* monoclinic AgCO3 (C2/c): r2SCAN meta-GGA phonon contribution to the Helmholtz free energy (T = 50 K) 95 meV atom⁻¹, phonon contribution to the Helmholtz free energy (T = 100 K) 93 meV atom⁻¹, phonon contribution to the Helmholtz free energy (T = 200 K) 82 meV atom⁻¹, phonon contribution to the Helmholtz free energy (T = 298 K) 64 meV atom⁻¹, phonon contribution to the Helmholtz free energy (T = 600 K) -22 meV atom⁻¹, phonon contribution to the Helmholtz free energy (T = 1000 K) -185 meV atom⁻¹
* hexagonal Nd3UO6Cl3 (P6_3/m): r2SCAN meta-GGA phonon contribution to the Helmholtz free energy (T = 50 K) 48 meV atom⁻¹, phonon contribution to the Helmholtz free energy (T = 100 K) 46 meV atom⁻¹, phonon contribution to the Helmholtz free energy (T = 200 K) 31 meV atom⁻¹, phonon contribution to the Helmholtz free energy (T = 298 K) 8 meV atom⁻¹, phonon contribution to the Helmholtz free energy (T = 600 K) -103 meV atom⁻¹, phonon contribution to the Helmholtz free energy (T = 1000 K) -307 meV atom⁻¹
* monoclinic strontium dialuminate (SrAl4O7) (C2/c): r2SCAN meta-GGA phonon contribution to the Helmholtz free energy (T = 50 K) 85 meV atom⁻¹, phonon contribution to the Helmholtz free energy (T = 100 K) 84 meV atom⁻¹, phonon contribution to the Helmholtz free energy (T = 200 K) 77 meV atom⁻¹, phonon contribution to the Helmholtz free energy (T = 298 K) 64 meV atom⁻¹, phonon contribution to the Helmholtz free energy (T = 600 K) -7 meV atom⁻¹, phonon contribution to the Helmholtz free energy (T = 1000 K) -155 meV atom⁻¹
* tetragonal strontium copper borate (SrCu2(BO3)2) (I-42m): r2SCAN meta-GGA phonon contribution to the Helmholtz free energy (T = 50 K) 89 meV atom⁻¹, phonon contribution to the Helmholtz free energy (T = 100 K) 87 meV atom⁻¹, phonon contribution to the Helmholtz free energy (T = 200 K) 77 meV atom⁻¹, phonon contribution to the Helmholtz free energy (T = 298 K) 60 meV atom⁻¹, phonon contribution to the Helmholtz free energy (T = 600 K) -23 meV atom⁻¹, phonon contribution to the Helmholtz free energy (T = 1000 K) -184 meV atom⁻¹
* monoclinic SrNi(CN)4·5H2O (C2/m): r2SCAN+rVV10 phonon contribution to the Helmholtz free energy (T = 50 K) 176 meV atom⁻¹, phonon contribution to the Helmholtz free energy (T = 100 K) 174 meV atom⁻¹, phonon contribution to the Helmholtz free energy (T = 200 K) 164 meV atom⁻¹, phonon contribution to the Helmholtz free energy (T = 298 K) 149 meV atom⁻¹, phonon contribution to the Helmholtz free energy (T = 600 K) 74 meV atom⁻¹, phonon contribution to the Helmholtz free energy (T = 1000 K) -69 meV atom⁻¹
* LaAsP4 (P21/m): r2SCAN meta-GGA phonon contribution to the Helmholtz free energy (T = 50 K) 44 meV atom⁻¹, phonon contribution to the Helmholtz free energy (T = 100 K) 41 meV atom⁻¹, phonon contribution to the Helmholtz free energy (T = 200 K) 25 meV atom⁻¹, phonon contribution to the Helmholtz free energy (T = 298 K) 0.0 meV atom⁻¹, phonon contribution to the Helmholtz free energy (T = 600 K) -117 meV atom⁻¹, phonon contribution to the Helmholtz free energy (T = 1000 K) -329 meV atom⁻¹
* RuO(PO4) (C2/c): r2SCAN meta-GGA phonon contribution to the Helmholtz free energy (T = 50 K) 90 meV atom⁻¹, phonon contribution to the Helmholtz free energy (T = 100 K) 89 meV atom⁻¹, phonon contribution to the Helmholtz free energy (T = 200 K) 83 meV atom⁻¹, phonon contribution to the Helmholtz free energy (T = 298 K) 70 meV atom⁻¹, phonon contribution to the Helmholtz free energy (T = 600 K) 0.0 meV atom⁻¹, phonon contribution to the Helmholtz free energy (T = 1000 K) -144 meV atom⁻¹
* perovskite-type RbNbO3 (Amm2): r2SCAN meta-GGA phonon contribution to the Helmholtz free energy (T = 50 K) 60 meV atom⁻¹, phonon contribution to the Helmholtz free energy (T = 100 K) 58 meV atom⁻¹, phonon contribution to the Helmholtz free energy (T = 200 K) 48 meV atom⁻¹, phonon contribution to the Helmholtz free energy (T = 298 K) 30 meV atom⁻¹, phonon contribution to the Helmholtz free energy (T = 600 K) -64 meV atom⁻¹, phonon contribution to the Helmholtz free energy (T = 1000 K) -245 meV atom⁻¹
* MoAl4 (Cm): r2SCAN meta-GGA phonon contribution to the Helmholtz free energy (T = 50 K) 47 meV atom⁻¹, phonon contribution to the Helmholtz free energy (T = 100 K) 45 meV atom⁻¹, phonon contribution to the Helmholtz free energy (T = 200 K) 34 meV atom⁻¹, phonon contribution to the Helmholtz free energy (T = 298 K) 14 meV atom⁻¹, phonon contribution to the Helmholtz free energy (T = 600 K) -87 meV atom⁻¹, phonon contribution to the Helmholtz free energy (T = 1000 K) -280 meV atom⁻¹
* CuIrF6 (P-1): r2SCAN meta-GGA phonon contribution to the Helmholtz free energy (T = 50 K) 55 meV atom⁻¹, phonon contribution to the Helmholtz free energy (T = 100 K) 52 meV atom⁻¹, phonon contribution to the Helmholtz free energy (T = 200 K) 40 meV atom⁻¹, phonon contribution to the Helmholtz free energy (T = 298 K) 20 meV atom⁻¹, phonon contribution to the Helmholtz free energy (T = 600 K) -81 meV atom⁻¹, phonon contribution to the Helmholtz free energy (T = 1000 K) -272 meV atom⁻¹
* orthorhombic trirubidium arsenate (Rb3AsO4) (Pnma): r2SCAN meta-GGA phonon contribution to the Helmholtz free energy (T = 50 K) 49 meV atom⁻¹, phonon contribution to the Helmholtz free energy (T = 100 K) 44 meV atom⁻¹, phonon contribution to the Helmholtz free energy (T = 200 K) 24 meV atom⁻¹, phonon contribution to the Helmholtz free energy (T = 298 K) -6 meV atom⁻¹, phonon contribution to the Helmholtz free energy (T = 600 K) -134 meV atom⁻¹, phonon contribution to the Helmholtz free energy (T = 1000 K) -361 meV atom⁻¹
* monoclinic Ba4Cu2O7 (P2_1/c): r2SCAN meta-GGA phonon contribution to the Helmholtz free energy (T = 50 K) 48 meV atom⁻¹, phonon contribution to the Helmholtz free energy (T = 100 K) 45 meV atom⁻¹, phonon contribution to the Helmholtz free energy (T = 200 K) 31 meV atom⁻¹, phonon contribution to the Helmholtz free energy (T = 298 K) 8 meV atom⁻¹, phonon contribution to the Helmholtz free energy (T = 600 K) -102 meV atom⁻¹, phonon contribution to the Helmholtz free energy (T = 1000 K) -306 meV atom⁻¹
* SrRuOsO6 (P312): r2SCAN meta-GGA phonon contribution to the Helmholtz free energy (T = 50 K) 66 meV atom⁻¹, phonon contribution to the Helmholtz free energy (T = 100 K) 64 meV atom⁻¹, phonon contribution to the Helmholtz free energy (T = 200 K) 54 meV atom⁻¹, phonon contribution to the Helmholtz free energy (T = 298 K) 37 meV atom⁻¹, phonon contribution to the Helmholtz free energy (T = 600 K) -52 meV atom⁻¹, phonon contribution to the Helmholtz free energy (T = 1000 K) -225 meV atom⁻¹
* hexagonal LuInO3 (P6_3cm): r2SCAN meta-GGA phonon contribution to the Helmholtz free energy (T = 50 K) 59 meV atom⁻¹, phonon contribution to the Helmholtz free energy (T = 100 K) 57 meV atom⁻¹, phonon contribution to the Helmholtz free energy (T = 200 K) 46 meV atom⁻¹, phonon contribution to the Helmholtz free energy (T = 298 K) 27 meV atom⁻¹, phonon contribution to the Helmholtz free energy (T = 600 K) -68 meV atom⁻¹, phonon contribution to the Helmholtz free energy (T = 1000 K) -251 meV atom⁻¹
* cubic Cd3ZnSe4 (P-43m): r2SCAN+rVV10 phonon contribution to the Helmholtz free energy (T = 50 K) 23 meV atom⁻¹, phonon contribution to the Helmholtz free energy (T = 100 K) 16 meV atom⁻¹, phonon contribution to the Helmholtz free energy (T = 200 K) -10 meV atom⁻¹, phonon contribution to the Helmholtz free energy (T = 298 K) -47 meV atom⁻¹, phonon contribution to the Helmholtz free energy (T = 600 K) -206 meV atom⁻¹, phonon contribution to the Helmholtz free energy (T = 1000 K) -477 meV atom⁻¹
* orthorhombic CsDyCdSe3 (Cmcm): r2SCAN+rVV10 phonon contribution to the Helmholtz free energy (T = 50 K) 19 meV atom⁻¹, phonon contribution to the Helmholtz free energy (T = 100 K) 12 meV atom⁻¹, phonon contribution to the Helmholtz free energy (T = 200 K) -17 meV atom⁻¹, phonon contribution to the Helmholtz free energy (T = 298 K) -58 meV atom⁻¹, phonon contribution to the Helmholtz free energy (T = 600 K) -227 meV atom⁻¹, phonon contribution to the Helmholtz free energy (T = 1000 K) -510 meV atom⁻¹